{"compound": "ordered NiGe0.25Si0.75", "space_group": "R3", "system": "-2.4% biaxial strain in the (0001) plane", "method": "DFT-r2SCAN", "average DOS within approximately ±0.2 eV of the Fermi level [states/eV per atom]": 0.337, "elastic strain energy [meV/atom]": 11.88, "mean in-plane stress σ_∥ (positive = tensile) [GPa]": -7.096}
{"compound": "MnFePd3Ni3", "space_group": "P4mm", "system": "-0.5% biaxial strain in the (001) plane", "method": "r²SCAN+rVV10", "average DOS within approximately ±0.2 eV of the Fermi level [states/eV per atom]": 0.507, "spin polarization around the Fermi energy [%]": -43.23, "maximum spin magnetic moment on a single atom [μB]": 3.942}
{"compound": "AuAg3", "space_group": "Cmmm", "system": "+3% uniaxial strain along [001]", "method": "DFT (LDA)", "average DOS within approximately ±0.2 eV of the Fermi level [states/eV per atom]": 0.283}
{"compound": "simple cubic elemental bismuth", "method": "PBE+SOC", "average DOS within approximately ±0.2 eV of the Fermi level [states/eV per atom]": 0.616, "average electron speed at the Fermi level [10⁵ m/s]": 11.53}